Computed values

PBE0-D3(BJ)/SMD//B3LYP-D4 gives the aqueous cleavage of the In-P bond of In(OH)2(H2O)-PH2 (a cluster model of InP) by water (helped by NH3) (3 further explicit waters, etchant at 1 mol/L, hydrolysis) (remark: this method missed its lab check; the metal has fewer neighbors than in many solids, so may react far more easily than its film; the metal may hold too few waters; ωB97M-V's barriers on metals are below measured ones) a log10 of the Eyring rate per bond in s⁻¹ (25 °C, 1 mol/L of etchant) of -4.0. DLPNO-CCSD(T)/CBS//B3LYP-D4 plus ωB97M-V/SMD solvation gives Si–C scission (cluster: Si(OH)₃-CH₃, model for: low-k OSG, etchant: aq. OH⁻) (1 additional explicit water molecule(s), etchant 1 mol/L, associative pathway) (remark: this method missed its lab check; the change with temperature is unreliable; B3LYP-D4 and ωB97M-V disagree, so the saddle may be misplaced; with so few waters the barrier may be far off) a log10 of the Eyring rate per bond in s⁻¹ (80 °C, 1 mol/L of etchant) of -3.9. LC-ωPBE-D3(BJ)/SMD//B3LYP-D4 gives the aqueous cleavage of the Si-O bond of Si(OH)2-O in the ring Si(OH)2O(SiH2O) (a cluster model of strained SiO2) by OH⁻ with N(CH3)4⁺ (3 extra explicit H2O, [preassociated etchant] = 1 M, associative mechanism) (remark: this method missed its lab check; the change with temperature is unreliable) a log10 of the Eyring rate per bond in s⁻¹ (80 °C, 1 mol/L of preassociated etchant) of 8.0. LC-ωPBE-D3(BJ)/SMD//B3LYP-D4 gives aqueous Si-O scission with OH⁻ as the etching species (SiF₃-OSi(OH)₃ cluster for SiO₂) (1 additional explicit water molecule(s), etchant 1 mol/L, associative pathway) (remark: this method missed its lab check; the change with temperature is unreliable; with so few waters the barrier may be far off) a log10 of the Eyring rate per bond in s⁻¹ (80 °C, 1 mol/L of etchant) of -0.2. PBE0-D3(BJ)/SMD//B3LYP-D4 predicts that the aqueous-phase reaction of H2O with GeH₂(GeH₃)-GeH₃ (Ge cluster model) that breaks the Ge-Ge bond (model with 6 extra explicit waters, reacting directly in pure water without forming an adduct) (remark: this method missed its lab check; the change with temperature is unreliable; rough, as its top isn't a saddle; ωB97M-V's barriers for Ge and SiGe are far above those from measured etch rates) has a log10 of the Eyring rate per bond in s⁻¹ (80 °C, in pure water) of -12.5 and a log10 of the Eyring rate per bond in s⁻¹ (160 °C, in pure water) of -9.4. PBE0-D3(BJ)/SMD//B3LYP-D4 predicts that the oxalic-acid wet-etch step cleaving the Hf-O bond of Hf(OH)₃-OHf(OH)₃, a cluster representing HfO₂, in water (plus 3 explicit H2O, etchant conc. 1 M, route beginning with attachment of the incoming group to the metal) (remark: this method missed its lab check; the change with temperature is unreliable; the metal has fewer neighbors than in many solids, so may react far more easily than its film; the metal may hold too few waters; ωB97M-V's barriers on metals are below measured ones; forms with a further bridge, which can be much lower, were left out) has a log10 of the Eyring rate per bond in s⁻¹ (80 °C, 1 mol/L of etchant) of 4.1. ωB97M-V/C-PCM//B3LYP-D4 predicts that the reaction in which OH⁻, accompanied by N(CH₃)₄⁺, splits the Si–N bond of the silicon nitride model fragment Si(NH₂)(OH)₂-NHSiH₃ in an aqueous medium (3 extra explicit H2O, [preassociated etchant] = 1 M, associative mechanism) (remark: this method missed its lab check; the change with temperature is unreliable; probably overstates the barrier, as another protonated group would leave first; ωB97M-V's Si-N barriers are far below those from measured etch rates) has a log10 of the Eyring rate per bond in s⁻¹ (80 °C, 1 mol/L of preassociated etchant) of 2.7. LC-ωPBE-D3(BJ)/SMD//B3LYP-D4 gives the aqueous cleavage of the Ge-O bond of Ge(OH)3-OSiH3 (a cluster model of SiGe's oxide) by H3PO4 (1 further explicit water, etchant at 1 mol/L, associative path) (remark: this method missed its lab check; the change with temperature is unreliable) a log10 of the Eyring rate per bond in s⁻¹ (80 °C, 1 mol/L of etchant) of 4.8 and a log10 of the Eyring rate per bond in s⁻¹ (160 °C, 1 mol/L of etchant) of 4.2. LC-ωPBE-D3(BJ)/SMD//B3LYP-D4 predicts that the aqueous cleavage of the Si-H bond of SiH(CH3)2-H (a cluster model of hydrogen-rich SiC or SiCO) by HF (3 additional explicit water molecules, 1 M etchant, direct pathway without adduct formation) (remark: this method missed its lab check; the change with temperature is unreliable) has a log10 of the Eyring rate per bond in s⁻¹ (80 °C, 1 mol/L of etchant) of -4.5. PBE0-D3(BJ)/SMD//B3LYP-D4 gives the aqueous SiH(GeH₃)₂-GeH₃ + HF + H₃O⁺ reaction (Si–Ge cleavage, SiGe cluster model) (adduct-free direct pathway, 1 M etchant as a preformed complex, 3 added explicit waters) (remark: this method missed its lab check; the change with temperature is unreliable; a lower path may exist; ωB97M-V's barriers for Ge and SiGe are far above those from measured etch rates) a log10 of the Eyring rate per bond in s⁻¹ (80 °C, 1 mol/L of preassociated etchant) of -9.9. PBE0-D3(BJ)/SMD//B3LYP-D4 predicts that the aqueous cleavage of the Si-Si bond of Si(SiH3)2F-SiH3 (a cluster model of silicon) by OH⁻ with N(CH3)4⁺ (3 further explicit waters, etchant at 1 mol/L, its parts already together, associative path) (remark: this method missed its lab check; the change with temperature is unreliable) has a log10 of the Eyring rate per bond in s⁻¹ (80 °C, 1 mol/L of preassociated etchant) of 8.3. ωB97M-V/C-PCM//B3LYP-D4 gives the aqueous-phase Si–N bond cleavage of Si(SiH₃)₂(NH₂)–NHSiH₃ (Si-rich nitride cluster) by HF₂⁻ ion (3 additional explicit H₂O, etchant at 1 mol L⁻¹, associative reaction path) (remark: this method missed its lab check; the change with temperature is unreliable; probably overstates the barrier, as another protonated group would leave first; ωB97M-V's Si-N barriers are far below those from measured etch rates) a log10 of the Eyring rate per bond in s⁻¹ (80 °C, 1 mol/L of etchant) of 4.7. ωB97M-V/C-PCM//B3LYP-D4 predicts that HF-induced splitting of SiH₂(GeH₃)-GeH₃ (SiGe model cluster) at its Si–Ge bond under aqueous conditions (4 additional explicit H₂O, etchant at 1 mol L⁻¹, associative reaction path) (remark: this method missed its lab check; the change with temperature is unreliable; a structure keeps a stray imaginary mode; ωB97M-V's barriers for Ge and SiGe are far above those from measured etch rates) has a log10 of the Eyring rate per bond in s⁻¹ (80 °C, 1 mol/L of etchant) of -4.7. r2SCAN-D4/SMD//B3LYP-D4 gives aqueous Si-Ge scission with HF₂⁻ as the etching species (Si(GeH₃)(OH)₂-GeH₃ cluster for SiGe) (1 additional explicit water molecule(s), etchant 1 mol/L, associative pathway) (remark: this method missed its lab check; the change with temperature is unreliable; with so few waters the barrier may be far off; ωB97M-V's barriers for Ge and SiGe are far above those from measured etch rates) a log10 of the Eyring rate per bond in s⁻¹ (80 °C, 1 mol/L of etchant) of 5.0. PBE0-D3(BJ)/SMD//B3LYP-D4 predicts that the H₃PO₄-assisted hydrolysis of the Si–Si bond in the silicon cluster model SiH₂(OH)-SiH₃ in aqueous solution (3 additional explicit water molecules, 1 M etchant, direct pathway without adduct formation) (remark: this method missed its lab check; the change with temperature is unreliable) has a log10 of the Eyring rate per bond in s⁻¹ (80 °C, 1 mol/L of etchant) of -5.1 and a log10 of the Eyring rate per bond in s⁻¹ (160 °C, 1 mol/L of etchant) of -3.6. PBE0-D3(BJ)/SMD//B3LYP-D4 gives the aqueous cleavage of the Si-N bond of Si(CH3)2(NH2)-NHSiH3 (a cluster model of SiCN) by HF2⁻ with NH4⁺ (3 further explicit waters, etchant at 1 mol/L, its parts already together, associative path) (remark: this method missed its lab check; the change with temperature is unreliable; probably overstates the barrier, as another protonated group would leave first; ωB97M-V's Si-N barriers are far below those from measured etch rates) a log10 of the Eyring rate per bond in s⁻¹ (80 °C, 1 mol/L of preassociated etchant) of 6.9.